Simulation summary

RbFeCl4 (Cmcm) by r²SCAN+U+rVV10 -> magnetization 0.00 T, lowest energy among non-FM spin configurations, referenced to FM -157.3 meV per magnetic atom
EuPtSn (Pnma) by DFT-r2SCAN -> magnetization 0.00 T, absolute spin polarisation at the Fermi level 0.0 %, lowest energy among non-FM spin configurations, referenced to FM -7 meV per magnetic atom
Fe3VO6 (Ima2) by r²SCAN+U -> magnetization 0.00 T, lowest energy among non-FM spin configurations, referenced to FM -203 meV per magnetic atom
CsNi2F6 (Fd-3m) by r²SCAN+U -> magnetization 0.27 T, absolute spin polarisation at the Fermi level 100 %, lowest energy among non-FM spin configurations, referenced to FM 29 meV per magnetic atom
Ba2InOsO6 (Fm-3m) by DFT-r2SCAN -> magnetization 0.00 T
Cs2AgFeCl6 (Fm-3m) by r²SCAN+U -> magnetization 0.00 T
Rb3Co2O5 (Ama2) by r²SCAN+U (remark: the magnetic order is undecided) -> magnetization 0.06 T, lowest energy among non-FM spin configurations, referenced to FM -317 meV per magnetic atom
CrTiF5 (C2/c) by DFT-r2SCAN -> magnetization 0.00 T, lowest energy among non-FM spin configurations, referenced to FM -2 meV per magnetic atom [lab value: saturation moment per atom 0.254 μB (spontaneous, extrapolated to 0 K)]
Cs3FeO5 (I4/mcm) by r²SCAN+U (remark: the magnetic order is undecided) -> magnetization 0.06 T
VO (Amm2) by r²SCAN+U -> magnetization 0.00 T, lowest energy among non-FM spin configurations, referenced to FM -453 meV per magnetic atom